Calculated properties

NbTaN2 [No. 6]; DFT (PBE); lattice constant a: 5.236 Å; cell length b: 2.917 Å; cell parameter along the c axis: 9.069 Å